Computed values

According to DFT-HSE06, a C dangling bond (backed by three Si, a C adatom on the hollow site) near the interface of SiO2 on the polar faces of 4H-SiC (model 4) (a-SiO₂, 0.4 Å from interface 1 with the Si-terminated (0001) face of 4H-SiC) (remark: one site in one model; this method missed its lab check) has a +1/0 trap level above the valence band edge of 4H-SiC of 0.17 eV, a +1/0 transition level below the CBM of 4H-SiC of 2.97 eV, a Fermi level above the amorphous SiO₂ VBM at which charge states +1 and 0 have equal formation energy of 2.69 eV, a CTL (+1/0) depth below the a-SiO₂ CBM of 4.78 eV, a 0/-1 trap level above the valence band edge of 4H-SiC of 2.10 eV and a 0/-1 transition level below the CBM of 4H-SiC of 1.04 eV.